Computed values

With vdW-DF2, we obtain for Ga2PN (P-4m2, tetragonal) a mixing energy relative to GaP and GaN in the F-43m structure of 214.6 meV/atom.

Calculations on Ga4PN3 (P-43m) with SCAN (remark: doubtful: it includes the strain energy of another functional's geometry) yield a mixing energy relative to GaP and GaN in the F-43m structure of 220.2 meV/atom.